BaSrTi2O6 (I4mm)
functional: DFT-r2SCAN
enthalpy of formation: -3.42 eV per atom

Al2S3 (I41/amd), Ti on Al's site, site 16h at 0 0.02 0.67
functional: r2SCAN with HSE06 band edges
(+/0) thermodynamic transition level above the valence band edge: 1.28 eV
(+/0) thermodynamic transition level below the conduction band edge: 1.30 eV
(0/-) thermodynamic transition level above the valence band edge: 2.51 eV
(0/-) thermodynamic transition level below the conduction band edge: 0.08 eV

C (Fd-3m), C_i–Be_C pair
functional: DFT-HSE06
remark: Be_C–C_i(+2) has rearranged away from the named sites; shallow levels aren't counted
q_max (most positive stable charge): 2 e

DyOs2Si2(001) (I4/mmm), outermost layer half a plane of Dy, subsurface Si
functional: DFT-r2SCAN
work function Φ: 2.54 eV

α-quartz GeO2 (P3121), vacancy of Ge next to a vacancy of O
functional: DFT-r2SCAN
remark: the host may rearrange around v_Ge–v_O(0); v_Ge–v_O(0) may not be converged; v_Ge–v_O can rearrange into a lower defect
(+/0) thermodynamic transition level above the valence band edge: 1.26 eV
(0/2-) thermodynamic transition level above the valence band edge: 2.83 eV

Ga2Si2O7 (P21/c), Al_Si center
functional: r2SCAN with HSE06 band edges
(0/-) thermodynamic transition level above the valence band edge: 1.62 eV
(0/-) thermodynamic transition level below the conduction band edge: 4.21 eV

GaAs, O_As–Ga_As pair
functional: DFT-HSE06
remark: the host may rearrange around Ga_As–O_As(-3); at or just beyond a band edge in HSE06
(-/3-) thermodynamic transition level above the valence band edge: 1.43 eV
(-/3-) thermodynamic transition level below the conduction band edge: -0.08 eV

Cu2InAlTe4 (I-42m), Er on In's site, in the growth that favours it most
functional: r2SCAN+rVV10 with HSE06 band edges
defect formation energy at the valence band maximum (q = 0): 1.14 eV

CaAlSiO4F (C2/c), Ce on Ca's site
functional: DFT-HSE06
(2+/+) thermodynamic transition level above the valence band edge: 1.37 eV
(2+/+) thermodynamic transition level below the conduction band edge: 5.90 eV
(+/-) thermodynamic transition level above the valence band edge: 6.72 eV
(+/-) thermodynamic transition level below the conduction band edge: 0.54 eV
(-/3-) thermodynamic transition level above the valence band edge: 7.25 eV
(-/3-) thermodynamic transition level below the conduction band edge: 0.02 eV

half-Heusler ScNiBi(100) (F-43m), outermost layer half a plane of Ni, subsurface ScBi, from the bulk band edges
functional: DFT-HSE06
IP: 3.65 eV

Pb3ZrTi2O9 (Cm), Pb_Zr center
functional: r2SCAN with HSE06 band edges
emission linewidth at room temperature for electron capture by the -1 charge state: 0.62 eV

AgBiFe2O6(O2) (P1)
functional: DFT-r2SCAN
Ag local moment: 0.13 μB

minrecordite (CaZn(CO3)2)
functional: DFT-r2SCAN
enthalpy of formation: -2.00 eV per atom

C6H6CuN8O4(10-1) (P21/c), outermost layer OH, subsurface N
functional: r2SCAN+rVV10
lowest empty surface level below the bottom of the conduction band: 0.22 eV
isotropic surface stress f (tensile positive): 0.1 N/m

Ca2Hf7O16 (R-3), Li_Ca center
functional: DD-RSH-CAM
(2+/+) thermodynamic transition level above the valence band edge: 1.79 eV
(2+/+) thermodynamic transition level below the conduction band edge: 5.31 eV
(+/-) thermodynamic transition level above the valence band edge: 2.10 eV
(+/-) thermodynamic transition level below the conduction band edge: 5.00 eV

NiCo2S4(100) (Fd-3m), outermost layer 2 S, subsurface 2 Co
functional: DFT-r2SCAN
work function Φ: 5.57 eV